Computed values

| compound | space group | theory | result |
|---|---|---|---|
| Cs2NaPbBr5 | Cmc21 | r²SCAN+rVV10 | hull distance 37 meV/atom; E_coh 3.12 eV per atom; ρ 4.45 g/cm^3; formation enthalpy with spin-orbit coupling -1.616 eV per atom |
| Nb2PdS6 | C2/m | r²SCAN+rVV10 | real dielectric function ε1(633 nm) 13; optical dielectric constant (imaginary part, 633 nm) 6.6 |
| LaCu2O4 | C2/c | r²SCAN | C46 -5.7 GPa |
| La2Pd3ZnGe4 | P-4m2 | r²SCAN | average QTAIM atomic volume of La 21.8 Å³; average QTAIM atomic volume of Pd 20.4 Å³; average QTAIM atomic volume of Zn 15.4 Å³; average QTAIM atomic volume of Ge 18.7 Å³ |
| TlCeCuS3 | Cmcm | r²SCAN shifted to the HSE06 gap | calculated excess of the optical onset over the energy gap 0.17 eV; lowest photon energy with direct absorption coefficient α_dir ≥ 10 μm⁻¹ 2.09 eV; α_dir(589 nm) 10 per μm; ideal solar cell efficiency for a 0.5 μm thick absorber with direct absorption only 25.4 % |
| MgHfPd2Bi2 | I-42d | r²SCAN | average QTAIM atomic volume of Mg 6.9 Å³; average QTAIM atomic volume of Hf 16.1 Å³; average QTAIM atomic volume of Pd 24.7 Å³; average QTAIM atomic volume of Bi 31.3 Å³ |
| Y2Pt8P | Amm2 | r²SCAN | ρ × λ (worst axis) 24.3 ×10⁻¹⁶ Ω m² |
| In2Pu2Br7 | Cmmm | r²SCAN+rVV10 | volume per atom 33.8 A^3/atom |